According to r²SCAN+rVV10, one Ag atom adsorbed on the Cu(110) slab with an applied equibiaxial tensile strain of 3% has a shortest distance to an Cu atom at the most stable adsorption site of 2.51 Å, a vertical distance above the outermost atom of the clean surface, at the minimum-energy site of 1.35 Å, a q_Bader at the most stable adsorption site of -0.07 e and an abs(ms) of the adatom from Hirshfeld partitioning, lowest-energy adsorption site of 0.00 μB.